AlTi₂O₅ (Cmcm), (023) slab, O-terminated, with 2 O beneath by r²SCAN -> shift of the outer O atoms toward the vacuum, relative to the slab midplane -0.06 Å